Simulation summary

Calculations on a 2D sheet of chromium manganese oxide CrMn2O6 (Cmce, No. 64) (1 layer) with LDA+U yield an ionization energy of 8.4 eV.

With PBE+D4, we obtain for a sheet of β-GaS (P63/mmc) (1 layer) an ionization energy of 6.4 eV. In experiments on GaS (P63/mmc), the ionisation energy is 6.5 eV.

Calculations on a 2D sheet of tin cadmium oxide SnCdO2 with DFT-r2SCAN (remark: doubtful) yield an ionization energy of 5.6 eV.

With HSE06@PBE, we obtain for the (100) facet of orthorhombic ZnSiN2 (7.9 Å film) an ionization energy of 6.5 eV.

Calculations on the (010) facet of ZnCdSb3I (Cc, No. 9) (15.0 Å film) with DFT (LDA) yield an ionization energy of 5.0 eV.

Calculations on the (101) facet of Hf2N2O (I4/mmm, No. 139) (3.7 Å film) with DFT-PBEsol yield an ionization energy of 5.3 eV.

Calculations on the (100) facet of LiSiNO (Pca21, No. 29) (5.2 Å film) with HSE06@PBE yield an ionization energy of 6.8 eV.

Calculations on the (010) facet of indium gallium arsenide InGa2As3 (Imm2, No. 44) (18.3 Å film) with DFT (LDA) yield an ionization energy of 5.0 eV.